We ran r2SCAN+U+rVV10 shifted to the HSE06 gap on cubic AgCl₆FeRb₂ [Fm-3m, cubic] and found that its refractive index at long wavelengths is 2.04, its electronic permittivity is 4.15, its refractive index at 589 nm is 2.33, its onset of direct absorption at 1 per μm is 2.51 eV, its computed onset above band gap is 0.46 eV and its onset of direct absorption at 10 per μm is 2.56 eV.